dissociation of Si(CF3)F2 into Si(CF3)F and F in the gas phase | PBE0-D3(BJ)//ωB97X-D3(BJ) (remark: not checked against measurements) | bond dissociation energy at 0 K: 5.05 eV
8-formula-unit anatase TiO2 supercell with 4 Zr substituted for Ti, SQS, no configurational averaging, zero stress, space group: P21, axes: ideal anatase cell, a ≤ b | r2SCAN+rVV10 (remark: not checked against measurements) | lattice constant a: 3.890 Å | lattice constant b: 3.890 Å | lattice constant c: 10.142 Å | volume per formula unit: 38.36 Å³ | largest deviation of a cell angle from 90°: 0.6 degrees
monoclinic (P21/c) Hf0.5Zr0.5O2 with Er on 6.25% of the cation sites and compensating vacancies on 1.56% of the O sites, clamped to the polar phase's (001) plane at 0% biaxial strain, in its own lowest orientation, one quasi-random Hf15Zr15Er2O63 cell | r²SCAN (remark: not checked against measurements) | mean static permittivity (at fixed strain): 18.5 | static permittivity normal to the film (at fixed strain, with its long axis along the film's normal and its twofold axis in the film's plane): 15.9 | mean optical permittivity: 4.64 | lowest principal static permittivity (at fixed strain): 15.6 | middle principal static permittivity (at fixed strain): 19.7 | highest principal static permittivity (at fixed strain): 20.1
adsorbed O atom on the bare (0001) surface of ruthenium, surface concentration 0.99E14 cm-2 | r2SCAN+rVV10 | shortest bond from adsorbate O to surface Ru: 1.98 Å